{"formula": "Al transport along the Σ5 (001) twist grain boundary in fcc Ir", "xc": "r2SCAN meta-GGA", "remark": "this method missed its lab check", "migration energy of the substitutional aluminum–iridium vacancy complex along [310] [eV]": 1.15, "migration energy of the substitutional aluminum–iridium vacancy complex along [-130] [eV]": 1.18, "Em of the Al interstitial/interstitialcy along [310] [eV]": 1.34, "Em of the Al interstitial/interstitialcy along [-130] [eV]": 1.31}